Computed values

| Crystal | Symmetry | System | Method | Remark | Surface energy per unit area [J/m^2] | experiment |
|---|---|---|---|---|---|---|
| Cu2InAlO4 | P-3m1 | (11-20) surface, 4.6 Å film | PBEsol+U | doubtful: it includes the strain energy of another functional's geometry | 1.19 | - |
| CoWP | Pnma | (010) surface, 5.6 Å film | PBEsol | doubtful: it includes the strain energy of another functional's geometry | 2.80 | - |
| TaAlO4 | C2/m, No. 12 | (100) facet, 11.6 Å thick | LDA | doubtful: it includes the strain energy of another functional's geometry | 1.77 | - |
| hcp Co | P6_3/mmc, No. 194 | (0001) facet, 17.8 Å thick | EAM (force field) | - | 2.31 | Co (β (HCP), P63/mmc): mean surface energy = 2.1 J/m² |
| epsilon-Ti2N | P4_2/mnm, No. 136 | (100) facet, 5.0 Å thick | PBE | - | 2.63 | - |
| HgZnO2 | P3m1 | (11-20) surface, 5.0 Å film | PBEsol | - | 0.42 | - |
| rock salt MgS | - | (001) facet, 7.8 Å thick | PET-OMAD-S+D3(BJ) (machine-learned potential) | - | 0.81 | - |
| As3P | R-3m | (10-11) surface, 21.7 Å film | PBEsol | - | 0.39 | - |
| InNiAg | I4mm, No. 107 | (100) facet, 4.7 Å thick | PET-OMat-S (machine-learned potential) | - | 1.07 | - |
| CoCu2 | P-3m1 | (0001) surface, 6.3 Å film | PBEsol | doubtful: it includes the strain energy of another functional's geometry | 1.75 | - |
| PtTiSi | Pnma, No. 62 | (010) facet, 5.7 Å thick | PBEsol | - | 2.52 | - |
| rutile WO2 | P42/mnm | (001) surface, 6.8 Å film | PBE | - | 1.54 | - |
| GaTiSb | Fdd2, No. 43 | (100) facet, 5.3 Å thick | PET-OMat-S (machine-learned potential) | - | 0.61 | - |
| L10 NiPd | - | (110) facet, 3.8 Å thick | r2SCAN | doubtful: it includes the strain energy of another functional's geometry | 1.91 | - |
| CdGeN2 | P3m1, No. 156 | (11-20) facet, 6.6 Å thick | PBEsol | - | 0.76 | - |
| Al2GaAs3 | I-4m2, No. 119 | (100) facet, 6.1 Å thick | PBE | - | 0.71 | - |
| rock salt ZrC | Fm-3m, No. 225 | (001) facet, 9.4 Å thick | PBE | - | 1.61 | ZrC (Fm-3m): mean surface energy = 0.9 J/m² |
| Nb | Im-3m | (110) surface, 14.0 Å film | WC | doubtful: it includes the strain energy of another functional's geometry | 2.32 | Nb (Im-3m): mean surface energy = 2.1 J/m² (high temperature, printed temperature unit doubtful) |
| AlInCaO4 | R3m, No. 160 | (11-20) facet, 6.8 Å thick | MACE-MPA-0 (machine-learned potential) | - | 0.63 | - |
| Cu | Fm-3m | (311) surface, 7.5 Å film | PBEsol | - | 1.95 | Cu (fcc, Fm-3m): mean surface energy = 1.7 J/m² |
| GeSi2N4 | P2_1/m, No. 11 | (010) facet, 4.4 Å thick | PBE+D3 | doubtful: it includes the strain energy of another functional's geometry | 2.72 | - |
| CdSiN2 | R3m, No. 160 | (11-20) facet, 7.9 Å thick | MACE-MPA-0+D3(BJ) (machine-learned potential) | - | 0.80 | - |
| MgGaScO4 | R3m, No. 160 | (11-20) facet, 6.7 Å thick | PBEsol | doubtful: it includes the strain energy of another functional's geometry | 1.28 | - |
| MoWGeSi3 | Amm2, No. 38 | (010) facet, 9.1 Å thick | PBEsol | - | 2.33 | - |
| TaSiC2 | P6_3mc, No. 186 | (10-10) facet, 8.3 Å thick | PBEsol | - | 1.84 | - |
| NaNCO | R3m | (11-20) surface, 5.2 Å film | r²SCAN+rVV10 | doubtful: it includes the strain energy of another functional's geometry | 0.35 | - |
| ordered Ga0.5Al0.5P | P3m1, No. 156 | (11-20) facet, 5.7 Å thick | SCAN | doubtful: it includes the strain energy of another functional's geometry | 0.96 | - |
| ZnCdMgO3 | P3m1, No. 156 | (11-20) facet, 7.7 Å thick | MACE-MPA-0 (machine-learned potential) | - | 1.32 | - |
| Sn8CuAu | C222, No. 21 | (010) facet, 11.6 Å thick | r2SCAN | doubtful: it includes the strain energy of another functional's geometry | 0.38 | - |
| Fe2O3 | R-3c, No. 167 | (0001) facet, 6.6 Å thick | rigid-ion Morse (force field) | - | 3.59 | Fe2O3 (R-3c): mean surface energy = 1.35 J/m² (300 K) |
| Sn2Pb3Se2Te3 | Imm2, No. 44 | (010) facet, 12.5 Å thick | SCAN | doubtful: it includes the strain energy of another functional's geometry | 0.16 | - |
| SnCoSc | Fmmm, No. 69 | (110) facet, 9.1 Å thick | PBEsol | - | 1.18 | - |